Computed values

With ωB97X-D3(BJ), we obtain for gaseous Mo(CO)5(py)⁺ (doublet, cation of: pentacarbonyl(pyridine)molybdenum) an E<sub>ZPE</sub> of 3.616 eV.
With rev-vdW-DF2, we obtain for the reaction Ru(C6H6)* → Ru(cyclo[CCHCHCHCHCH])* + H* on Ru/Si-terminated CsCl-type RuSi(110) precovered with 14.4 Si per nm² (slab cell with a surface area of 0.97 nm²) (remark: the surface itself rearranges; the barrier may be too low, as DFT didn't follow the whole path) a C–H distance in the transition state, breaking bond of 1.73 Å, an imaginary frequency of the transition state (magnitude, rigid slab) of 578 cm-1, a Q<sub>ads</sub>^TS (Bader, net) of -1.09 e and a ZPE difference between transition state and initial state of -0.16 eV.
With RPBE on rescaled PBEsol geometries, we obtain for the step along [1-10] on the (110) surface of copper (Cu) (space group Fm-3m, #225) (not reconstructed, height of one monolayer) (remark: the same calculation in r2SCAN+rVV10 missed its lab check; not converged with the slab's thickness or the k-mesh) an isolated-step energy per unit length (extrapolated from terrace widths of 5.4 to 16.1 Å) of -1.1 meV/Å.
Calculations on the etch step *ZnF + *O + HF(g) + H2O(g) → *ZnF-F + *O-H + H2O(g), where F is shared with Zn and Zn (HF splitting its H-F bond over ZnF and O, with H2O as the proton's relay) on fluorinated wurtzite ZnO(0001) at a bridging F density of 5.6 per square nanometre (O–Zn = 1.94/2.01/2.04/2.05 Å for one O of the site before the step, 1.08 nm² supercell) with HSE06-D3(BJ)//r2SCAN+rVV10 (remark: the polar slab has an unscreened field) yield a calculated gap between the highest occupied and lowest unoccupied levels of the thin slab before reaction, including surface states of 2.91 eV, a slab valence band maximum (VBM) including surface states, relative to vacuum, before reaction of -7.64 eV, an energy of the lowest unoccupied state of the initial slab, referenced to vacuum of -4.73 eV, a calculated E<sub>g</sub> (thin slab with surface states, after the step, any gaseous product desorbed) of 2.95 eV, a position of the slab's highest occupied electronic level after the step and loss of any gaseous product (vacuum level set to zero) of -7.78 eV and a vacuum-referenced energy of the slab's lowest unoccupied state after reaction and desorption of any volatile product of -4.83 eV.
Calculations on a complex of one oxygen vacancy and 2 hydrogen atoms near the interface of Al<sub>2</sub>O<sub>3</sub> on In<sub>0.5</sub>Ga<sub>0.5</sub>As(110) (at a depth of 0.3 Å in a-Al<sub>2</sub>O<sub>3</sub> from interface 1, its boundary with the upper In<sub>0.5</sub>Ga<sub>0.5</sub>As(110) surface) with r2SCAN (remark: one site in one model; one charge is only metastable; includes a wider rearrangement of the stack; the same calculation in HSE06 missed its lab check) yield a thermodynamic charge-state transition energy (+2/+1) from the valence band top of In<sub>0.5</sub>Ga<sub>0.5</sub>As of 1.69 eV.
With ωB97M-V/C-PCM//B3LYP-D4, we obtain for H<sub>3</sub>O⁺-mediated Ti–O bond hydrolysis in TiF<sub>3</sub>–OTi(OH)<sub>3</sub> (TiO<sub>2</sub> cluster model) in aqueous solution (explicit solvation by 3 extra waters, 1 molar etchant, hydrolytic mechanism) (remark: this method missed its lab check; the change with temperature is unreliable; the metal has fewer neighbors than in many solids, so may react far more easily than its film; the metal may hold too few waters; ωB97M-V's barriers on metals are below measured ones; forms with a further bridge, which can be much lower, were left out) a log10 of the reaction rate per bond in 1/s from the Eyring equation at 80 °C with 1 M etchant of 2.2 and a log10 of the reaction rate per bond in 1/s from the Eyring equation at 160 °C with 1 M etchant of 4.2.
Calculations on the Langmuir–Hinshelwood step acac(a) + N<sub>2</sub>H<sub>4</sub>(a) → Hacac(a) + NH<sub>2</sub>NH(a) over Pt(111) (Hacac: acetylacetone (enol), acac: acetylacetonate) with harmonic transition-state theory on r2SCAN+rVV10//rev-vdW-DF2 (remark: the same calculation in rev-vdW-DF2 missed its lab check on barriers; a lower minimum lies just before the saddle) yield a common logarithm of the rate constant of the forward reaction in s⁻¹ per site, at 200 °C and unit coverages of 11.2, a common logarithm of the rate constant of the forward reaction in s⁻¹ per site, at 300 °C and unit coverages of 11.3 and a common logarithm of the rate constant of the forward reaction in s⁻¹ per site, at 400 °C and unit coverages of 11.3.
Calculations on the gas-phase oxidative addition Rh(EtCp) + H2S → RhH(EtCp)(SH) with PW6B95-D3(BJ)//ωB97X-D3(BJ) (remark: the same calculation in ωB97M-V missed its lab check on activation energies) yield an enthalpy change from the isolated reactants to the transition state of step 1 of 2 on the S = 1 surface at 298 K of -90.0 kJ/mol.